{"formula": "InGaAlAs3", "case": "(10-10) film, thickness: approx. 7 Å, indexing: ordered cell, substitution: Sb for outermost As", "xc": "DFT (LDA)", "VBM depth below vacuum [eV]": 4.1}
{"formula": "Ga6Te3Se2S", "case": "sheet", "xc": "DFT-r2SCAN", "remark": "doubtful", "VBM depth below vacuum [eV]": 5.6}